Simulation summary

r2SCAN on r2SCAN+rVV10 geometries gives a surface Ta atom (bonded to 10 Ta, and to 2 C of the adsorbate; 0.1 Å above the adsorbate-free surface's top heavy atom) beside reacted GaMe3 (split into CH3Ga (on Ta) and 2 × CH3 (on Ta)) on adsorbate-free Ta(110) (coverage 0.81 per nm²) (remark: other products may be lower) a ground-state Bader charge of Ta of 0.46 e and a Bader charge on Ta in the core-hole state, including the charge of the hole of -0.25 e.